First-principles data

| Formula | System | Theory | Remark | Binding energy of the Ir 4f7/2 photoemission line (zero at the Fermi level, calibrated using one measured line) [eV] | Ir 4f7/2 core-level shift with respect to the substrate line [eV] |
|---|---|---|---|---|---|
| bare Ir(111) | surface Ir atom (bonded to H and 9 Ir, and to Ge of the adsorbate; 0.1 Å above the adsorbate-free surface's top heavy atom; one of 3 alike) beside reacted GeH4 (split into GeH (on Ir) and 3 × H (on Ir)), coverage 0.98 per nm² | PBEsol ΔSCF on r2SCAN+rVV10 geometries | its lab check passed, but had no case like this; other products may be lower | 60.48 | -0.33 |